Within r²SCAN, YGa2Al2 [No. 139] is found to have a net magnetization of 0.00 μB per atom. Within r²SCAN, BaThFe6Ir2Sb24 [No. 148] is found to have a net magnetization of 0.00 μB per atom. Within r²SCAN, Pt2ThS4 [I41/a] is found to have a net magnetization of 0.00 μB per atom. Ba4SrFeSb2O12 [I4/mmm] was studied in r2SCAN+U, where its net magnetization equals 0.30 μB per atom. Within r2SCAN+rVV10, Ca6PdSi2 [No. 189] (remark: the magnetic order is undecided) is found to have a net magnetization of 0.03 μB per atom. Sb2Se5 [No. 9] was studied in r2SCAN+rVV10, where its net magnetization equals 0.00 μB per atom. Pb3Bi2Te6 [R-3m] was studied in r2SCAN+rVV10, where its net magnetization equals 0.00 μB per atom. CrWO4 [No. 12] was studied in r²SCAN, where its net magnetization equals 0.00 μB per atom. B4O3N2 [No. 42] was studied in r2SCAN+rVV10, where its net magnetization equals 0.00 μB per atom. Within r2SCAN+rVV10, Li2BaNb4O8 [No. 11] is found to have a net magnetization of 0.00 μB per atom. HgSn2Se3 [No. 160] was studied in HSEsol, where its net magnetization equals 0.00 μB per atom. NaGeS [No. 164] was studied in r2SCAN+rVV10, where its net magnetization equals 0.00 μB per atom. BaAgCuAlSe4 [No. 82] was studied in r2SCAN+rVV10, where its net magnetization equals 0.00 μB per atom. Within r2SCAN+rVV10, HgGa2SiAs4 [I-4] is found to have a net magnetization of 0.00 μB per atom. Within HSE06, Cu3HgZn2GaSiTe8 [No. 3] is found to have a net magnetization of 0.00 μB per atom. Within r2SCAN+rVV10, LiLa3Y3Al3Se14 [No. 1] is found to have a net magnetization of 0.00 μB per atom.